DFT results

According to DFT-PBEsol, Al-doped m-HfO2 (P21/c), 6.25 cat% Al, with 1.56% compensating O vacancies (epitaxial constraint: polar phase (111), biaxial strain -1%, orientation of lowest energy for this phase, 1 SQS, Hf30Al2O63) (remark: not checked against measurements; the monoclinic phase is strongly distorted) has a mean static permittivity (at fixed strain) of 23.3, a static permittivity normal to the film (at fixed strain, with its long axis at about 55° to the film's normal, its twofold axis at about 55° to the film's normal and the normal within its acute angle) of 21.6, a mean optical permittivity of 4.86, a lowest principal static permittivity (at fixed strain) of 16.1, a middle principal static permittivity (at fixed strain) of 23.2 and a highest principal static permittivity (at fixed strain) of 30.7.